Calculated properties

ordered Ba0.5Sr0.5ZrO3 (No. 123) was studied in rigid-ion Morse (force field) (remark: without LO-TO splitting), where its highest optical phonon frequency at Γ equals 871 cm⁻¹. SrPbTiSnO6 (R3m) (-0.75% uniaxial strain along [0001]) was studied in PBE, where its computed E_g^dir equals 2.936 eV.